Relaxed structures from a DFT study of the reaction Ru(chd)(CO)3* → Ru(cyclo[CH2CHCHCHCHCH])(CO)3* + H* on Ru(10-15) precovered with 5.9 O per nm²

They can include metastable forms and reference structures, such as a clean host or a free molecule. Learned potentials proposed many of the starting structures, and made any amorphous part.

A slab (O10Ru100), relaxed in rev-vdW-DF2 with the first 50 atoms held:
110
Lattice="14.2115 0 0 -6.4626 11.9131 0 0 0 25" pbc="T T F"
Ru 7.378 0.919 6
Ru 6.086 3.301 6
Ru 4.793 5.684 6
Ru 3.501 8.067 6
Ru 2.208 10.449 6
Ru 0.273 0.148 6.134
Ru -1.02 2.53 6.134
Ru -2.312 4.913 6.134
Ru -3.605 7.296 6.134
Ru -4.897 9.678 6.134
Ru 4.793 1.058 6.803
Ru 3.501 3.441 6.803
Ru 2.208 5.824 6.803
Ru 0.916 8.206 6.803
Ru -0.377 10.589 6.803
Ru 11.899 0.287 6.937
Ru 10.607 2.67 6.937
Ru 9.314 5.053 6.937
Ru 8.022 7.435 6.937
Ru 6.729 9.818 6.937
Ru 2.208 1.198 7.607
Ru 0.916 3.581 7.607
Ru -0.377 5.963 7.607
Ru -1.669 8.346 7.607
Ru -2.962 10.729 7.607
Ru 9.314 0.427 7.741
Ru 8.022 2.81 7.741
Ru 6.729 5.192 7.741
Ru 5.437 7.575 7.741
Ru 4.144 9.957 7.741
Ru -0.377 1.338 8.411
Ru -1.669 3.72 8.411
Ru -2.962 6.103 8.411
Ru -4.254 8.485 8.411
Ru -5.547 10.868 8.411
Ru 6.729 0.567 8.544
Ru 5.437 2.949 8.544
Ru 4.144 5.332 8.544
Ru 2.852 7.714 8.544
Ru 1.559 10.097 8.544
Ru 11.25 1.477 9.214
Ru 9.957 3.86 9.214
Ru 8.665 6.242 9.214
Ru 7.372 8.625 9.214
Ru 6.08 11.008 9.214
Ru 4.144 0.706 9.348
Ru 2.852 3.089 9.348
Ru 1.559 5.471 9.348
Ru 0.267 7.854 9.348
Ru -1.026 10.237 9.348
Ru 8.665 1.617 10.007
Ru 7.379 4.001 10.013
Ru 6.085 6.388 10.011
Ru 4.788 8.766 10.011
Ru 3.499 11.149 10.012
Ru 1.571 0.852 10.142
Ru 0.278 3.232 10.14
Ru -1.018 5.614 10.143
Ru -2.306 7.998 10.14
Ru -3.599 10.38 10.138
Ru 6.09 1.739 10.786
Ru 4.784 4.138 10.8
Ru 3.485 6.53 10.786
Ru 2.203 8.907 10.814
Ru 0.92 11.301 10.797
Ru 13.166 0.98 10.93
Ru 11.881 3.367 10.924
Ru 10.573 5.742 10.931
Ru 9.286 8.11 10.931
Ru 8.001 10.506 10.925
Ru 3.469 1.88 11.611
Ru 2.178 4.268 11.632
Ru 0.885 6.65 11.639
Ru -0.41 9.031 11.615
Ru 10.577 1.113 11.741
Ru 9.32 3.473 11.741
Ru 6.693 8.295 11.741
Ru 5.402 10.637 11.747
Ru -1.7 11.42 11.673
Ru 7.97 5.867 11.86
Ru 0.963 2.063 12.365
Ru -0.315 4.453 12.366
Ru -1.609 6.836 12.365
Ru -2.916 9.211 12.363
Ru -4.216 11.596 12.365
Ru 7.965 1.261 12.483
Ru 6.718 3.694 12.493
Ru 5.459 5.997 12.5
Ru 4.125 8.388 12.465
Ru 2.851 10.781 12.464
Ru 12.517 2.17 13.13
Ru 11.236 4.559 13.132
Ru 9.969 6.952 13.144
Ru 8.648 9.316 13.132
Ru 7.344 11.695 13.13
Ru 5.49 1.393 13.296
Ru 4.103 3.805 13.346
Ru 0.291 11.02 13.287
Ru 2.901 6.177 13.351
Ru 1.619 8.552 13.353
O 7.051 5.362 13.609
O -0.029 1.529 14.012
O -1.31 3.915 14.008
O -2.578 6.302 14.019
O -3.89 8.702 14.026
O -5.202 11.062 14.017
O 4.618 2.328 14.587
O 0.746 9.827 14.593
O 3.329 4.867 14.695
O 2.156 7.344 14.692
